We ran PBEsol on a Se_{Te} center in rhombohedral PbSnTe₂ in R-3m (1 in every 14 substituted) and found that its substitution energy E_sub is -0.23 eV. We ran PBEsol on a Bi_{Si} center in monoclinic SnSiS₂Se₂ in C2 (+3% (001) epitaxial strain ({110} in tetragonal indexing), dopant fraction 1/5) and found that its substitution energy E_sub is 2.28 eV. When an Al_{Co} center in tetragonal NiCoFe in I4mm (1 in every 9 substituted) is calculated with PBEsol, the substitution energy E_sub is -1.27 eV. We ran LDA on a Sb_{Si} center (site 1 of 5) in trigonal ordered Ge₀.₃₇₅Si₀.₆₂₅ in P3m1 (-3% biaxial strain in the (0001) plane, 1/20 doping) (remark: doubtful: it includes the strain energy of another functional's geometry) and found that its substitution energy E_sub is 1.04 eV. When Sn substituting for Ga in In3GaSbP3 in R3m (1 in 4) is calculated with r²SCAN, the substitution energy E_sub is 1.24 eV. We ran PBE+D3(BJ) on P substituting for Te (site 3 of 3) in BiSb3Se3Te3 in Cm (1 in 9) and found that its substitution energy E_sub is 1.05 eV. When a Sb_{V} center (next to 6 N) in trigonal VRuCN in P3m1 (1 in every 8 substituted) is calculated with rSCAN (remark: doubtful: it includes the strain energy of another functional's geometry), the substitution energy E_sub is 7.43 eV. When an Y_{Sr} center in cubic TiSrO₃ (1 in every 8 substituted) is calculated with rSCAN (remark: doubtful: it includes the strain energy of another functional's geometry), the substitution energy E_sub is -0.16 eV. We ran r²SCAN on Ti substituting for Na in NaCuAs in P63/mmc (1 in 8) (remark: doubtful) and found that its substitution energy E_sub is -0.82 eV. We ran PET-OMat-S+D3(BJ) (machine-learned potential) on a Se_{Cl} center in B1 KCl (1 in every 16 substituted) and found that its substitution energy E_sub is 3.47 eV. When Sb substituting for Si (next to 3 Ge, 5 Mo and 2 Si) in Mo3GeSi5 in Fmm2 (1 in 15) is calculated with r²SCAN+SOC (remark: doubtful: it includes the strain energy of another functional's geometry), the substitution energy E_sub is 2.30 eV. When a Bi_{Te} center (site 1 of 2) in monoclinic SnGe₂SeTe₂ in Cm (1 in every 8 substituted) is calculated with PET-OMat-S (machine-learned potential), the substitution energy E_sub is 0.96 eV. We ran MACE-MPA-0 (machine-learned potential) on a C_{N} center (next to 1 Al, 4 Sc and 1 Y) in monoclinic AlSc₂YN₄ in Cm (1 in every 16 substituted) and found that its substitution energy E_sub is 3.34 eV. We ran PBE on a W_{Hf} center in tetragonal Zr₂HfCN₂ in I4mm (1 in every 5 substituted) and found that its substitution energy E_sub is 3.46 eV. We ran PBEsol on a P_{Sb} center in cubic ordered AlSb₀.₂₅As₀.₇₅ in P-43m (1 in every 4 substituted) and found that its substitution energy E_sub is -1.11 eV. When a Cd_{In} center in rhombohedral GaInSSe in R3m (1 in every 7 substituted) is calculated with PBE+D3(BJ), the substitution energy E_sub is 0.97 eV.